Calculations on CuFe2Hf5 in P3m1, No. 156 with r2SCAN meta-GGA yield a decomposition energy ΔE_d (compound minus competing phases) of 53 meV/atom.
With r2SCAN+U, we obtain for NiFe2SiO6 in P-1 a decomposition energy ΔE_d (compound minus competing phases) of 45 meV/atom.
Calculations on ScSrO2 in P2_1/m, No. 11 with r2SCAN meta-GGA yield a decomposition energy ΔE_d (compound minus competing phases) of 43 meV/atom.
Calculations on Ni5TiGe in I4/mmm, No. 139 with r2SCAN meta-GGA yield a decomposition energy ΔE_d (compound minus competing phases) of 15 meV/atom and a N(E_F) of 0.39 per eV per atom.
With r2SCAN meta-GGA, we obtain for MnFe4N5 in Imm2 a decomposition energy ΔE_d (compound minus competing phases) of 32 meV/atom and a N(E_F) of 0.30 per eV per atom.
Calculations on Tl2MoO6 in P2/c with r2SCAN meta-GGA yield a decomposition energy ΔE_d (compound minus competing phases) of -4 meV/atom.
Calculations on YGe3N5 in P2_12_12_1, No. 19 with r2SCAN meta-GGA yield a decomposition energy ΔE_d (compound minus competing phases) of 38 meV/atom.
Calculations on Sn2ZnSb2 in C2/m, No. 12 with r2SCAN+rVV10 yield a decomposition energy ΔE_d (compound minus competing phases) of 36 meV/atom and a N(E_F) of 0.00 per eV per atom.
With r2SCAN meta-GGA, we obtain for Ni2NbHf in Pm, No. 6 a decomposition energy ΔE_d (compound minus competing phases) of 55 meV/atom.
With r2SCAN+rVV10, we obtain for RhZnLa2Se6 in P1, No. 1 a decomposition energy ΔE_d (compound minus competing phases) of 57 meV/atom and a cohesion energy of 4.66 eV atom⁻¹.
With r2SCAN meta-GGA, we obtain for AuMoN in P-3 a decomposition energy ΔE_d (compound minus competing phases) of 54 meV/atom, a cohesion energy of 4.92 eV atom⁻¹ and a N(E_F) of 0.25 per eV per atom.
With r2SCAN meta-GGA, we obtain for Mn2Zn3Cd3Lu2Tl3LiS13 in P3m1, No. 156 (remark: with spin-orbit coupling) a decomposition energy ΔE_d (compound minus competing phases) of 41 meV/atom.